Simulation summary

Ru(0001), with a quarter layer of O in hcp hollows (2×2), surface Ru atom (bonded to O and 9 Ru, and to Ru of the adsorbate; 1.1 Å below the adsorbate-free surface's top heavy atom) beside the adsorbed product of the step RuCp2 → Ru(C5H5)* + C5H5*, coverage 0.99 per nm²; PBEsol ΔSCF on r²SCAN+rVV10 geometries (remark: its lab check passed, but had no case like this; the product may have lower forms); Ru 3d5/2 binding energy (referenced to the Fermi level, calibrated to one measured line): 280.10 eV; Ru 3d5/2 CLS relative to the substrate component: 0.11 eV
RuAl(110) (clean surface), surface Ru atom (bonded to 6 Al and 4 Ru, and to W and Cl of the adsorbate; 0.2 Å above the adsorbate-free surface's top heavy atom; one of 2 alike) beside reacted WCl5 (split into Cl3W (on Al and Ru) and 2 × Cl (on Al and Ru)), adsorbate coverage of 1.00 per nm²; PBEsol ΔSCF on r²SCAN+rVV10 geometries (remark: its lab check passed, but had no case like this; its calibration, in a metal, may not carry over; other products may be lower); Ru 3d5/2 binding energy (referenced to the Fermi level, calibrated to one measured line): 279.44 eV